Calculated properties

crystal & system & method & remark & stable charge with the Fermi level at the VBM of Si0.25Ge0.75 [e] & stable charge with the Fermi level at the CBM of Si0.25Ge0.75 [e] \\
\hline
interstitial H near the interface of SiO2 on relaxed Si0.25Ge0.75(001) & 0.6 Å into the Si0.25Ge0.75 from interface 2, bonded to 2 Si at charge +1, bonded to 1 Si at charge -1 & TASK & one site in one model; shallow levels aren't counted; its rebonding leaves an atom further out short of a bond & 1 & -1 \\